Formula, Space group, Case, Functional, Result
Bi12Rh3Fe, R-3, "double counting: fixed, bands: pbesol, kelvin: 600", "PBEsol+DMFT at 600 K with a fixed double counting, paramagnetic", DMFT gap in the paramagnetic phase 0.0 eV; effective mass enhancement from dynamical mean-field theory 1.67; coefficient of the T-linear electronic heat capacity per formula unit in DMFT 41.0 mJ/(mol K²); largest screened local moment along one axis from paramagnetic DMFT 1.17 μ_B; largest instantaneous local magnetic moment along one axis from DMFT 1.97 μ_B
Mn4Nb2Si5, Ibam, "double counting: fixed, kelvin: 600", "PBEsol+DMFT at 600 K with a fixed double counting, paramagnetic", DMFT gap in the paramagnetic phase 0.0 eV; effective mass enhancement from dynamical mean-field theory 1.80; coefficient of the T-linear electronic heat capacity per formula unit in DMFT 54.5 mJ/(mol K²); largest screened local moment along one axis from paramagnetic DMFT 1.00 μ_B; largest instantaneous local magnetic moment along one axis from DMFT 2.14 μ_B
CoV2C2, I4/mmm, "j: 0.4, double counting: fixed, bands: pbesol, kelvin: 600", "PBEsol+DMFT at 600 K with J = 0.4 eV and a fixed double counting, paramagnetic", DMFT gap in the paramagnetic phase 0.0 eV; effective mass enhancement from dynamical mean-field theory 2.01; coefficient of the T-linear electronic heat capacity per formula unit in DMFT 32.6 mJ/(mol K²); largest screened local moment along one axis from paramagnetic DMFT 0.55 μ_B; largest instantaneous local magnetic moment along one axis from DMFT 1.67 μ_B
MgV2S3, R-3c, "double counting: following, bands: pbesol, kelvin: 600", "PBEsol+DMFT at 600 K, paramagnetic", DMFT gap in the paramagnetic phase 1.2 eV; largest screened local moment along one axis from paramagnetic DMFT 2.82 μ_B; largest instantaneous local magnetic moment along one axis from DMFT 2.99 μ_B
Li3Nb2O6, R32, "double counting: following, bands: r2scan, kelvin: 600", "r2SCAN+DMFT at 600 K, paramagnetic", DMFT gap in the paramagnetic phase 0.0 eV; effective mass enhancement from dynamical mean-field theory 1.30; coefficient of the T-linear electronic heat capacity per formula unit in DMFT 15.0 mJ/(mol K²); largest screened local moment along one axis from paramagnetic DMFT 0.20 μ_B; largest instantaneous local magnetic moment along one axis from DMFT 1.40 μ_B
FePd2, I4/mmm, -, "PBEsol+DMFT at 600 K with a fixed double counting, paramagnetic", DMFT gap in the paramagnetic phase 0.0 eV; largest instantaneous local magnetic moment along one axis from DMFT 3.06 μ_B; largest screened local moment along one axis from paramagnetic DMFT 2.93 μ_B
CrTh2N3, Immm, "double counting: following, bands: pbesol, kelvin: 600", "PBEsol+DMFT at 600 K, paramagnetic", DMFT gap in the paramagnetic phase 0.0 eV; long-time μ_loc (DMFT) 2.90 μ_B; instantaneous on-site magnetic moment m_inst (DMFT) 3.19 μ_B
CoZn, P-6m2, -, "PBEsol+DMFT at 600 K with a fixed double counting, paramagnetic", DMFT gap in the paramagnetic phase 0.0 eV; effective mass enhancement from dynamical mean-field theory 2.16; coefficient of the T-linear electronic heat capacity per formula unit in DMFT 20.5 mJ/(mol K²); largest instantaneous local magnetic moment along one axis from DMFT 1.52 μ_B; largest screened local moment along one axis from paramagnetic DMFT 0.68 μ_B
technetium trioxide, Pm-3m, "double counting: following, bands: r2scan, kelvin: 600", "r2SCAN+DMFT at 600 K, paramagnetic", DMFT gap in the paramagnetic phase 0.0 eV; effective mass enhancement from dynamical mean-field theory 1.11
Ni11Ir, P-3m1, "double counting: fixed, bands: r2scan, kelvin: 600", "r2SCAN+DMFT at 600 K with a fixed double counting, paramagnetic", DMFT gap in the paramagnetic phase 0.0 eV; largest instantaneous local magnetic moment along one axis from DMFT 1.03 μ_B
In3Rh2Zr3, P-62m, -, "r2SCAN+DMFT at 600 K with a fixed double counting, paramagnetic", DMFT gap in the paramagnetic phase 0.0 eV; effective mass enhancement from dynamical mean-field theory 1.02; coefficient of the T-linear electronic heat capacity per formula unit in DMFT 6.8 mJ/(mol K²); largest instantaneous local magnetic moment along one axis from DMFT 1.21 μ_B; largest screened local moment along one axis from paramagnetic DMFT 0.02 μ_B
CuNb2Te4, Pm, -, "r2SCAN+DMFT at 600 K with a fixed double counting, paramagnetic", DMFT gap in the paramagnetic phase 0.0 eV; effective mass enhancement from dynamical mean-field theory 1.10; coefficient of the T-linear electronic heat capacity per formula unit in DMFT 9.0 mJ/(mol K²); largest instantaneous local magnetic moment along one axis from DMFT 1.73 μ_B; largest screened local moment along one axis from paramagnetic DMFT 0.16 μ_B
Rh4FeCa2B4, Fmmm, "double counting: fixed, bands: r2scan, kelvin: 600", "r2SCAN+DMFT at 600 K with a fixed double counting, paramagnetic", DMFT gap in the paramagnetic phase 0.0 eV; largest instantaneous local magnetic moment along one axis from DMFT 1.98 μ_B
Fe2CuTlSe2S2, I-4m2, "double counting: fixed, kelvin: 600", "r2SCAN+DMFT at 600 K with a fixed double counting, paramagnetic", DMFT gap in the paramagnetic phase 0.0 eV; largest instantaneous local magnetic moment along one axis from DMFT 2.76 μ_B
NbTa2C3, Immm, -, "r2SCAN+DMFT at 600 K with a fixed double counting, paramagnetic", DMFT gap in the paramagnetic phase 0.0 eV; effective mass enhancement from dynamical mean-field theory 1.03; coefficient of the T-linear electronic heat capacity per formula unit in DMFT 4.1 mJ/(mol K²); largest instantaneous local magnetic moment along one axis from DMFT 1.64 μ_B; largest screened local moment along one axis from paramagnetic DMFT 0.08 μ_B
AlBe5Ni12Si6, P3, "double counting: fixed, bands: r2scan, kelvin: 600", "r2SCAN+DMFT at 600 K with a fixed double counting, paramagnetic", DMFT gap in the paramagnetic phase 0.0 eV; effective mass enhancement from dynamical mean-field theory 1.15; coefficient of the T-linear electronic heat capacity per formula unit in DMFT 9.4 mJ/(mol K²); largest screened local moment along one axis from paramagnetic DMFT 0.04 μ_B; largest instantaneous local magnetic moment along one axis from DMFT 0.94 μ_B